Simulation summary

rev-vdW-DF2 run on single W vacancy in suspended monolayer 2H-WSe₂ subjected to 2% equibiaxial tension (remark: such values missed their lab check) finished: E(2−/−) - E_VBM = 1.74 eV, E_CBM - E(2−/−) = -0.38 eV, Fermi-level position of the -1/-2 charge-state transition, with the vacuum level as zero = -3.66 eV
optB88-vdW//rev-vdW-DF2 run on the reaction SiHI* → SiH* + I* on Si-terminated PtSi(011) (axes b < a < c) (remark: the same calculation in rev-vdW-DF2 missed its lab check) finished: E_TS − E_IS, with the adsorbed reactant as initial state = 0.24 eV
r2SCAN ΔSCF on r2SCAN+rVV10 geometries run on clean RuAl(110) surface, surface Ru atom (bonded to 6 Al and 4 Ru, and to Hf and I of the adsorbate; 0.1 Å above the adsorbate-free surface's top heavy atom; one of 2 alike) beside intact adsorbed HfI4, adsorbed at an areal density of 1.00/nm² (remark: its lab check passed, but had no case like this; partly dissociated, with a bond stretched by over 18%; its calibration, in a metal, may not carry over) finished: Fermi-referenced Ru 3d5/2 XPS binding energy calibrated to a single measured peak = 279.02 eV
r2SCAN meta-GGA run on additional cesium atom in the amorphous Si₃N₄ matrix, +1 charge state, average over supercells (remark: not checked against measurements; a learned potential made the glass; the guest binds to a flaw of the glass in some cells; a lower path may be missing) finished: overall barrier to travel 10 Å from the most stable position = 8.06 eV
optB88-vdW//rev-vdW-DF2 run on Ti(N(CH3)2)Cp adsorbed on Si-terminated C49-TiSi2(021) (axes a < c < b) (remark: the same calculation in rev-vdW-DF2 missed its lab check; some starts fell apart, so it may be short-lived) finished: E_form using solid Ti and CH₄, NH₃ and H₂ gases as references = 4.27 eV
harmonic transition-state theory on r2SCAN+rVV10//rev-vdW-DF2 run on bond scission of adsorbed SiCl₂ that gives SiCl* and Cl* on nickel (111) (remark: the same calculation in rev-vdW-DF2 missed its lab check on barriers) finished: decadic logarithm of the forward rate coefficient in s⁻¹ at 200 °C = 10.9, decadic logarithm of the forward rate coefficient in s⁻¹ at 300 °C = 11.1, decadic logarithm of the forward rate coefficient in s⁻¹ at 400 °C = 11.3, log10 of the reverse rate constant in s⁻¹ at 300 °C, per site at unit coverages = 5.8, log₁₀ of the surface reaction probability per collision from the gas phase at 300 °C = 0.0
PBE0-D3(BJ)//ωB97X-D3(BJ) run on e + NbOBr₃ → O + NbBr₃+ + 2e (dissociative ionization, gas phase) (remark: not checked against measurements) finished: thermodynamic threshold (T = 0 K) = 15.02 eV
HSE06 hybrid DFT run on La-doped wurtzite AlN with La on 25% of cation sites, cell and ions relaxed to zero stress, one Al₃₆La₁₂N₄₈ SQS cell, single ferroelectric domain (remark: not checked against measurements) finished: e33 piezoelectric coefficient = 1.12 C m⁻², e31 piezoelectric coefficient = -0.70 C m⁻², e15 piezoelectric coefficient = -0.59 C m⁻², e31,eff of a substrate-clamped thin film = -1.11 C m⁻²
rev-vdW-DF2 run on substitutional O on one Si site 4.2 Å below the Si-terminated TaSi₂(101̄2) surface, off-site relaxation of O finished: Δz of O from the topmost clean-surface atoms (positive outward) = -3.14 angstrom, off-centre displacement of the oxygen atom = 1.26 angstrom, O–Si nearest-neighbour distance = 1.80 angstrom, O–Ta nearest-neighbour distance = 2.01 angstrom, net Bader charge of O = -1.37 e, maximum host-atom displacement = 0.20 angstrom
PBE0-D3(BJ)//ωB97X-D3(BJ) run on precursor complex in the gas-phase ligand metathesis of GeCl₄ with Al(C₂H₅)₃ giving GeCl₃CH₂CH₃ and Al(C₂H₅)₂Cl, S = 0 (remark: not checked against measurements) finished: enthalpy relative to the separated reactants at 298 K = -23.3 kJ mol⁻¹
r2SCAN ΔSCF on HSE06 geometries run on SiO₂/Si₀.₇₅Ge₀.₂₅(001) system with the in-plane lattice parameter fixed to that of Si, Si atom (bonded to 2 O at 1.63 to 1.83 Å and 2 Si at 2.36 to 2.37 Å; 2.4 Å from the defect's centre; 0.7 Å into the Si0.75Ge0.25 from the interface) at interstitial H (charge +1; 1.0 Å into the amorphous SiO2 from the interface) in a stack (remark: atoms' shifts narrowly missed their lab check; one small model of the interface; the alloy is an ordered stand-in; the frozen core made Si's shifts 12% too large in test molecules) finished: ΔE_B(Si 2p) with respect to the mean E_B inside the Si₀.₇₅Ge₀.₂₅ without the defect = 2.88 eV
transition-state theory on rev-vdW-DF2//r2SCAN+rVV10 run on clean TiN(100) surface, reaction Mo(NMe2)4 → C8H23MoN4* + H* (by C-H scission, on the surface's metal atoms; Mo(NMe2)4 = tetrakis(dimethylamido)molybdenum) at a full inhibitor layer of butanethiol (bound by BuSH → C4H9S* + ½ H2; 5.6 per nm²), cell footprint 1.78 nm², gas pressure set to 10 Pa (remark: not checked against measurements; from a constrained structure, not a true saddle; its electronic state is in doubt; the final products' energy is unknown; the reference layer relaxed to a lower form; with estimated vibrations) finished: log10 of the net rate per site in s⁻¹ at 150 °C, ignoring competing reactions = -78.1, log10 of the net rate per site in s⁻¹ at 250 °C, ignoring competing reactions = -64.5, log10 of the net rate per site in s⁻¹ at 350 °C, ignoring competing reactions = -55.2
a collision-limit estimate on r2SCAN-D4//PBE0-D3(BJ) run on the gas-phase reaction [AlEtCl2]2 → 2 AlEtCl2 (remark: not checked against measurements) finished: upper-limit estimate of log10(k_∞ / s⁻¹) at T = 200 °C = 5.4, upper-limit estimate of log10(k_∞ / s⁻¹) at T = 300 °C = 7.9, upper-limit estimate of log10(k_∞ / s⁻¹) at T = 400 °C = 9.7
PBEsol + Landauer transport run on O at the Σ9 (221)[1-10] symmetric tilt grain boundary in fcc Cu, interstitial, 5.21 solute atoms per nm² (remark: the same calculation in r2SCAN missed its lab check on pure metals' clean boundaries) finished: ΔRA relative to the clean boundary = 0.544 fΩ m², RA = 0.790 fΩ m², average electron reflection coefficient = 47.4 %, Landauer conductance per unit cross-sectional area = 0.6001 ×10¹⁵ S/m²
r2SCAN + Kubo-Greenwood on PBEsol geometries run on cubic ruthenium monosilicide (RuSi) [#221], randomly distributed Ru vacancies, c = 2.8/100 per lattice site, or 6% relative to Ru sites only, static ions, directional average (remark: not checked against measurements; over 15% unsure, as the sampled cells differ; the extrapolation to zero broadening is over 20% unsure) finished: ρ_res = 16.0 μΩ cm, ratio of residual resistivity ρ_0 to defect content = 5.7 μΩ cm per % of sites
r2SCAN meta-GGA run on wurtzite-type GaN with zinc substituted on 25% and silicon on 25% of the cation sites, fully relaxed, single Ga₂₄Zn₁₂Si₁₂N₄₈ SQS (remark: not checked against measurements) finished: a-axis lattice parameter = 3.140 angstrom, lattice constant c = 5.109 angstrom
ωB97X-D3(BJ) run on gaseous ZnI2⁻, doublet, anion of: zinc diiodide finished: Hirshfeld charge on Zn = 0.01 e, net charge on each I atom from Hirshfeld population analysis = -0.51 e, unpaired spin population on zinc from Hirshfeld analysis = 0.71, Hirshfeld spin on each I = 0.14
HSE06-D3(BJ)//r2SCAN+rVV10 run on otherwise H-covered Si(001)-2×1, with one Ge atom in the nearest like top site that isn't bonded to the site, reaction Cl* + H* → HCl(g) (recombinative desorption) at the two atoms of one dimer (Si-Cl and Si-H), 2.36 nm² cell (remark: not checked against measurements) finished: energy of reaction to the separated products = 3.02 eV
ωB97X-D3(BJ) run on Sn(C₂H₅)Cl₃···Zn(C₂H₅)Cl product complex formed by gas-phase ligand exchange between SnCl₄ and Zn(C₂H₅)₂, S = 0 finished: scissile Sn–Cl bond distance = 3.06 angstrom, tin-chlorine bond order from Mayer analysis for the bond that the reaction breaks = 0.19, scissile Zn–C bond distance = 4.69 angstrom, zinc-carbon bond order from Mayer analysis for the bond that the reaction breaks = 0.00, Sn–C distance (bond formed in the reaction) = 2.11 angstrom, Sn–C Mayer BO (bond made in the reaction) = 1.04
PBE0-D3(BJ)//ωB97X-D3(BJ) run on gas-phase dissociative ionization e⁻ + ReMe → Re + CH3⁺ + 2 e⁻ (remark: not checked against measurements) finished: thermodynamic threshold (T = 0 K) = 12.18 eV
r2SCAN+rVV10 run on ZrO₂:Ba (Pca2₁, 3.12% cation-site substitution, 1.56% of O sites vacant for charge balance), (001) film, in-plane biaxial strain +1%, a single quasi-random Zr₃₁BaO₆₃ configuration finished: effective CN of Ba = 7.0, average bond length l_av of Ba = 2.609 angstrom, effective CN of Zr = 6.6, average bond length l_av of Zr = 2.149 angstrom, effective CN of O = 3.3, average bond length l_av of O = 2.150 angstrom
r2SCAN meta-GGA run on interstitial H near the interface of Al2O3 on Al0.25Ga0.75N(0001), 5.0 Å into the Al0.25Ga0.75N from interface 2, the N face, (000-1), of Al0.25Ga0.75N against Al2O3, bonded to 1 Ga + 1 N at charge +1, bonded to 1 Al + 2 Ga at charge -1 (remark: one site in one model; the same calculation in HSE06 missed its lab check) finished: effective correlation energy U_eff at charge state 0 = -1.53 eV
r2SCAN ΔSCF on r2SCAN+rVV10 geometries run on α-cristobalite SiO2(101) with 4.9 single silanols per nm², Hf atom (in Cl3H2HfO3Zr; bonded to 2 O and 3 Cl) of the adsorbed product of the step Zr-O-H* + HfCl4 → Zr-O-HfCl3* + HCl (earlier: ZrCl4 binds at O-H and loses Cl as HCl, then H2O replaces the grafted group's Cl with OH, releasing HCl (three times)), coverage 0.61 per nm² (remark: its lab check passed, but had no case like this; its calibration, in a metal, may not carry over; the product may have lower forms; less sure for a transition metal in a compound) finished: Hf 4f7/2 XPS binding energy referred to the vacuum level of the surface before adsorption and calibrated to a single measured peak = 23.01 eV
r2SCAN molecular dynamics run on pristine W(100), one impact of a neutral 15 eV He atom, normal incidence, impact parameters 1.19 Å to top-layer W and 1.11 Å to W at depth 1.5 Å, slab at 0 K, depth measured from the topmost host atom, positive inward (remark: one trajectory, not a mean) finished: projectile kinetic energy at 16.6 fs = 6.41 eV, projectile kinetic energy at 20.6 fs = 8.78 eV, projectile kinetic energy at 23.9 fs = 4.17 eV, projectile kinetic energy at 24.5 fs = 5.13 eV, projectile kinetic energy at 33 fs = 12.71 eV, projectile kinetic energy at 40.7 fs = 13.46 eV